Simulation summary

cubic Y2O3 [Ia-3, No. 206], vanadium incorporated on the Y sublattice, charge -1, spin 3/2, on the Y site with 6 O at a mean 2.28 Å, about S6 symmetry, nucleus: O with 3 Y at 2.22 to 2.28 Å and 1 V at 2.27 Å, 2.27 Å from the atom with the most spin, mean of 6 alike by HSE06 => principal ¹⁷O hyperfine value (smallest in size) 0.32 MHz, principal ¹⁷O hyperfine value (middle in size) 0.77 MHz, principal ¹⁷O hyperfine value (largest in size) 2.61 MHz, core-polarization part of the isotropic ¹⁷O hyperfine coupling 0.29 MHz
H interstitial near the o-Hf0.5Zr0.5O2(100)/a-Al2O3 interface, 5.4 Å deep in the amorphous Al2O3 measured from interface #2, number of bonds: 1 to O for charge +1 e, 2 to Al for charge -1 e by TASK (remark: one site in one model; shallow levels aren't counted; its depth differs with its charge) => stable charge with the Fermi level at the VBM of orthorhombic Hf0.5Zr0.5O2 1 e, stable charge with the Fermi level at the CBM of orthorhombic Hf0.5Zr0.5O2 -1 e
the gas-phase dissociation PH2(NiPr2) → PH(NiPr2) + H by ωB97M-V//ωB97X-D3(BJ) (remark: not checked against measurements) => bond dissociation energy at 0 K 3.09 eV
the aqueous cleavage of the Si-Ge bond of Si(GeH3)3-GeH3 (a cluster model of SiGe) by water (helped by H3PO4), 3 further explicit waters, etchant at 1 mol/L, direct path with no adduct by PBE0-D3(BJ)/SMD//B3LYP-D4 (remark: this method missed its lab check; the change with temperature is unreliable; rough, as its top isn't a saddle; ωB97M-V's barriers for Ge and SiGe are far above those from measured etch rates) => log10 of the Eyring rate per bond in s⁻¹ (80 °C, 1 mol/L of etchant) -10.6, log10 of the Eyring rate per bond in s⁻¹ (160 °C, 1 mol/L of etchant) -8.1
a-In–Ga–Zn–O with cation ratio In:Ga:Zn = 2:1:2, O atom (bonded to 1 In and 2 Ga; 4.00 Å from the defect) at interstitial H (charge -1; as H on metal; nearest metals Zn at 1.6 Å, Ga at 2.9 Å, In at 3.0 Å, Zn at 3.0 Å and In at 3.5 Å) by r²SCAN (remark: not checked against measurements; a learned potential made the glass; usually not the lowest form at this charge; without the cell's charged background, about 0.2 eV higher per unit of positive charge; with the core hole its sign may differ) => initial-state O 1s binding-energy shift (relative to its element's mean in the defect-free film) 0.15 eV, initial-state O 1s binding-energy shift (relative to the same atom without the defect) -0.26 eV
monolayer SiS in the SnS structure, in a form with the cell's two metals shifted opposite ways, on the polar form's lattice by LDA (remark: not checked against measurements; the gap closes away from the polar form, so it's sensitive to the k-mesh; the gap closes, so it's sensitive to the k-mesh) => energy relative to the polar form 382.65 meV per 4-atom cell
AlP (F-43m) with Zn replacing 3.12% of the Al atoms (7.6×10²⁰ cm⁻³), periodic charge-neutral doping, pristine r2SCAN lattice constants, SOC not included by TASK on r2SCAN geometries (remark: the same calculation in HSE06 missed its lab check) => calculated change in the band gap (undoped host with as many holes in jellium) 0.030 eV, optical effective mass (undoped host with as many holes in jellium) 0.633 m_e, unscreened plasma energy (undoped host with as many holes in jellium) 1.29 eV
antipolar orthorhombic Pbca HfO2 with an yttrium cation fraction of 6.25% and a compensating oxygen-vacancy concentration of 1.56% of O sites, coherent with the (001) plane of the polar phase at -2% biaxial strain, in its own most stable orientation, one SQS supercell (Hf30Y2O63) by r2SCAN+rVV10 (remark: not checked against measurements) => energy relative to the polar Pca21 film -42.6 meV per formula unit
gaseous V(NH2)2, name: diamidovanadium by binary-encounter-Bethe (BEB) theory on G0W0 levels//ωB97X-D3(BJ) (remark: not checked against measurements) => total electron-impact ionization cross section at 50 eV 10.2 Å², total electron-impact ionization cross section at 70 eV 10.8 Å², total electron-impact ionization cross section at 100 eV 10.6 Å², total electron-impact ionization cross section at 200 eV 8.64 Å², total electron-impact ionization cross section at 500 eV 5.22 Å², total electron-impact ionization cross section at 1000 eV 3.21 Å²
gas-phase proton-transfer reaction AlH2(C2H5) + H2 → AlH3 + C2H6 by ωB97M-V//ωB97X-D3(BJ) => Eckart tunneling factor at the highest transition state (100 °C) 4.9, Eckart tunneling factor at the highest transition state (200 °C) 2.4, Eckart tunneling factor at the highest transition state (300 °C) 1.8, Eckart tunneling factor at the highest transition state (400 °C) 1.5
La-doped polar orthorhombic HfO2 (Pca2₁) with La on 6.25% of cation sites and charge-compensating vacancies on 1.56% of O sites, (111) layer under equibiaxial strain of 0%, one Hf30La2O63 special quasi-random cell, domain-wall-free switching through Pbcm with oxygen displaced across the cation layers by r2SCAN+rVV10 => volume per cation site (at the transition state) 33.26 Å³, calculated band gap (at the transition state) 4.0 eV
H-containing amorphous SiOCN (11 at.% H, simulated as Si40O40N18C10H14), reaction Si-O + HBr → Si-Br + H-O of one molecule with one Si-O bond, single representative site, bond length 1.61 Å, bond angle 152° at the leaving O, nearest neighbors 2 O, 1 N and 1 C for the attacked Si and 2 Si for the leaving O by r2SCAN on r2SCAN+rVV10 geometries (remark: the same calculation in r2SCAN+rVV10 missed its lab check on reaction energies; the glass is a bond-switching model; the attacked bond doesn't fully break) => reaction energy (from the free gas and the empty glass, negative if favourable) 1.81 eV
alpha-quartz SiO2 [P3221], Hf on Si's site next to interstitial Li, charge 0, spin 1/2, about C2 symmetry, nucleus: O with 2 Si at 1.61 Å, 3.43 Å from the atom with the most spin, mean of 2 alike by HSE06 (remark: this charge is never the stable one) => principal ¹⁷O hyperfine value (smallest in size) -21.6 MHz, principal ¹⁷O hyperfine value (middle in size) -21.7 MHz, principal ¹⁷O hyperfine value (largest in size) -25.1 MHz, core-polarization part of the isotropic ¹⁷O hyperfine coupling 0.33 MHz
N vacancy with 2 F atoms added near the interface between SiO2 and GaN(1-100), distance from interface 1 into the GaN: 0.5 Å by HISS (remark: one site in one model; a metastable level in HSE06; its depth differs with its charge; the same calculation in HSE06 missed its lab check) => transition level above valence band of GaN (0/-1) 2.82 eV
amorphous In-Ga-Zn oxide (In:Ga:Zn = 1:1:4), O atom (bonded to 1 In and 3 Zn; 3.65 Å from the defect) at interstitial H (charge -1; as a hydroxyl; nearest metals Zn at 2.5 Å, In at 2.6 Å, Zn at 2.9 Å, In at 2.9 Å and Zn at 3.4 Å) by r²SCAN (remark: not checked against measurements; a learned potential made the glass; metals trap two of the electrons, and in HSE06 such forms are almost never as stable as charge +1; includes a lasting rearrangement of the glass; without the cell's charged background, about 0.2 eV higher per unit of positive charge; with the core hole its sign may differ) => initial-state O 1s binding-energy shift (relative to its element's mean in the defect-free film) -0.46 eV, initial-state O 1s binding-energy shift (relative to the same atom without the defect) -0.38 eV
ferroelectric TaLiO3, point defect Cu_Ta by r2SCAN with HSE06 band edges (remark: a further charge may be stable; this method missed its lab check) => lowest stable charge -4 e
heterostructure of monolayer ZrS2 on polar monolayer CuInP2Se6, √3×√3 on 1×1, rotated 30°, polar layer strained to match, dipole switched from pointing away from ZrS2 to pointing toward it by rev-vdW-DF2 (remark: not checked against measurements; rough, as the gap is nearly or fully closed; sensitive to the choice of valence shells) => change in energy -0.39 meV/Å²
interstitial O near the interface of Hf0.5Zr0.5O2/SiO2 on Si(001), 1.9 Å into the amorphous Hf0.5Zr0.5O2 from interface 2, the first interface of SiO2 with Hf0.5Zr0.5O2, bonded to 2 Hf + 1 O at charge 0, bonded to 2 Hf + 1 Zr at charge -2, Fermi level at the VBM of Si, against O2 molecules by HISS (remark: one site in one model; not checked against measurements) => formation energy (charge 0) 0.27 eV, formation energy (charge -2) -2.11 eV
ZnO, Li_i–N_O complex, energetically preferred configuration in each charge state by r²SCAN (remark: not checked against measurements) => relaxation volume (charge +1, Fermi level at the valence band top) 6.4 Å³, relaxation volume (charge +1, Fermi level at the conduction band bottom) 8.0 Å³, slope of the formation energy with tensile biaxial strain in the (001) plane (charge +1, Fermi level at the valence band top) -49 meV/%, slope of the formation energy with tensile strain under uniaxial stress along [100] (charge +1, Fermi level at the valence band top, minimum over orientations) -31 meV/%, slope of the formation energy with tensile strain under uniaxial stress along [100] (charge +1, Fermi level at the valence band top, maximum over orientations) -4 meV/%
a-HfO2 (6.7 OH/nm²), C atom (in C9H21O3Ti; bonded to H, O and 2 C; one of 3 alike) of the adsorbed product of the step O-H* + Ti(OiPr)4 → O-Ti(OiPr)3* + iPrOH, 0.84 nm⁻² coverage by PBEsol ΔSCF on r2SCAN+rVV10 geometries (remark: not checked against measurements; one small patch, and a learned potential made the glass; the product may have lower forms) => core-level C 1s binding-energy shift (relative to C bonded to H, O and 2 C in gaseous Ti(OiPr)4) -1.01 eV
monoclinic Ga2O3, point defect P_O, O site in a shell of 3 Ga, mean radius 1.91 Å, charge states 0 and -1 with net moments of 1 μB and 0 μB respectively by HSE06 (remark: one charge is never the lowest (negative U)) => transition level above valence band (0/-1) 2.76 eV, transition level below conduction band (0/-1) 1.45 eV
W_Sn-doped Zn2SnO4 (P4122) at 25% site fraction, 3.1×10²¹ W/cm³, periodic charge-neutral doping, pristine r2SCAN lattice constants, SOC not included by LAK on r2SCAN geometries (remark: the same calculation in HSE06 missed its lab check; dopant states pin the Fermi level, so the carrier count is an estimate) => optical effective mass along c (undoped host with as many electrons in rigid bands) 0.288 m_e, optical effective mass perpendicular to c (undoped host with as many electrons in rigid bands) 0.285 m_e
zinc-blende GaP [F-43m], Cl on P's site, neutral, Cl relaxed off the site, 1e20 defects/cm³, 300 K, relaxation-time approximation by r2SCAN + T-matrix and Boltzmann transport (remark: this method missed its lab check; rough, as an atom is too loosely held to be harmonic) => phonon frequency (below which 50% of the heat is carried) 0.99 THz, phonon mean free path (below which 50% of the heat is carried) 760 nm
alpha-Al2O3 [R-3c, No. 167], vanadium incorporated on the Al sublattice, net spin moment: 0 μB for charge +2, 1 μB for charge +1 by HISS + one-dimensional multiphonon theory with HSE06 coupling (remark: such values missed their lab check badly, and real capture can be far faster) => direct multiphonon capture cross-section at 300 K (hole capture at charge +1) 3.6e-19 cm²